Simulation summary

O-vacancy defect near the SiO2–4H-SiC(1-100) interface, distance to interface 1 = 0.4 Å, in a-SiO2, Si coordination number 2
functional: r²SCAN
remark: one site in one model; a metastable level in HSE06; the same calculation in HSE06 missed its lab check
transition level above valence band of 4H-SiC (+2/+1): 0.19 eV